When Hf5CuPb3 in P63/mcm (r2SCAN structure) is calculated with r2SCAN with spin–orbit coupling + Boltzmann transport with a constant relaxation time (remark: the same calculation in r2SCAN missed its lab check on Hall coefficients for a constant mean free path; a component's sign depends on the scattering that is assumed; may not be converged; so anisotropic that a polycrystal's value can lie far from the mean), the initial slope dρ_H/dB of the ordinary Hall resistivity for B ∥ a at 295 K (negative if electron-like) is -0.622 ×10⁻¹⁰ m³/C, the 295 K low-field ordinary Hall coefficient (B along c, electrons negative, holes positive) is -5.91 ×10⁻¹⁰ m³/C and the low-field ordinary Hall constant at 295 K, averaged over field directions (positive if hole-like) is -2.38 ×10⁻¹⁰ m³/C.
When SiHMe3 adsorbed on bare Mo(110) (coverage 0.89 per nm², intact) is calculated with r2SCAN+rVV10 (remark: at best metastable, as a reacted form is lower in r2SCAN+rVV10), the energy cost of deforming the surface to its adsorbed geometry is 0.06 eV, the adsorbate strain energy (distortion/interaction analysis) is 0.06 eV, the interaction term of the adsorption energy, with adsorbate and surface in their deformed geometries is -0.67 eV and the Ec^nl contribution to E_ads is -0.41 eV.